Calculated properties

the reaction H2O* → OH* + H* on Rh(211) precovered with 2.8 CH2CHCH2 per nm², 1.07 nm² cell
functional: harmonic transition-state theory on optB88-vdW//rev-vdW-DF2
remark: the same calculation in rev-vdW-DF2 missed its lab check on clean surfaces' barriers
log10 of the forward rate constant in s⁻¹ (200 °C): 6.3
log10 of the forward rate constant in s⁻¹ (300 °C): 7.4
log10 of the forward rate constant in s⁻¹ (400 °C): 8.1
log10 of the backward rate constant in s⁻¹ (300 °C, per site at unit coverages): 5.6